* gas-phase dissociation Ru(Me-amd)(CO)2⁺ → Ru(CO)2⁺ + Me-amd, Me-amd: N,N'-dimethylacetamidinato: ωB97M-V//ωB97X-D3(BJ) (remark: not checked against measurements; a ground state's spin is unsure) dissociation energy at 0 K 4.19 eV